formula & space group & theory & calculated band gap [eV] & experiment \\
\hline
L21 Co2FeIn & - & LAK & 0.00 & - \\
Hg2Zn2S3Se & P3m1, trigonal & GW (G0W0@PBE) & 0.71 & - \\
SrCl2 & Pnnm, orthorhombic & SCAN & 5.94 & SrCl2 (Fm-3m): band gap 7.5 eV \\
Mg2CrSO8 & Amm2, orthorhombic & SCAN & 2.80 & - \\